DFT results

Within PBEsol on r2SCAN+rVV10 geometries, a free-standing (100) slab of cubic (Fm-3m) HfO<sub>2</sub> with 6 cation layers (H<sub>2</sub>O uptake: 1 per 25 Å² per face) (remark: not checked against measurements) is found to have a polymorph energy of the bulk from which the slab was cut, measured from the monoclinic (P21/c) bulk of 203.4 meV per cation.